DFT results

m-HfO₂(001), clean surface, etch step *HfF2 + HF(g) → *HfF2-F + H (on 1 O), where F is shared with Hf (HF splitting its H-F bond; once the site has reacted with 2 HF), in-plane supercell area: 1.06 nm2 by r2SCAN+rVV10 (remark: not checked against measurements; a barrierless path may exist; a higher saddle may lie on the way; a lower path may exist; the saddle covers only a later part of the step; the saddle may be that of another motion; the surface is metastable, as it has a lower form) → barrier height measured from the adsorbed state 0.35 eV, TS energy relative to separated reactants -0.30 eV